Calculated properties

At the r²SCAN+rVV10 level, orthorhombic SiSe2 (Ibam) (+1.5% biaxial strain in the (001) plane, other dimensions held) shows an average electron effective mass of 0.71 m_0. According to r²SCAN, NaSb (P2<sub>1</sub>/c, monoclinic) has an average electron effective mass of 0.30 m_0. According to rev-vdW-DF2, hexagonal WS<sub>2</sub> has an average electron effective mass of 0.54 m_0. According to PBE, Ba2ZrTiO6 (Fm-3m) has an average electron effective mass of 0.61 m_0.